Formula	Space group	Case	Theory	Result
AlInZr6	No. 200	neutral aluminum-on-indium antisite (Al_In), 32-atom cell	r²SCAN	mean outward shift of the defect site's first shell of neighbours -0.038 Å; largest shift of a host atom 0.039 Å
tricopper silicide (Cu3Si)	No. 194	(0001) facet, 10.2 Å film	BEEF-vdW	work function 5.05 eV
Mg2O8Si3(110) surface	No. 12	9.4 Å film	GGA-PBEsol	surface energy 1.35 J/m²
Nb5Ni	Cmmm	(100) surface, 9.1 Å film	HSE	density of states within about 0.2 eV of the Fermi level 0.870 states/eV per atom